{"formula": "tetragonal Al4 Cu1 Rh1", "sg": "I422", "xc": "PBEsol", "electronic density of states near the Fermi level (within about 0.4 eV) [states/eV per atom]": 0.420}
{"formula": "In2PSb", "sg": "R3m", "case": "Sn substituting for Sb, 1 in 7", "xc": "PBE", "remark": "doubtful: it includes the strain energy of another functional's geometry", "ΔE_sub [eV]": 0.7}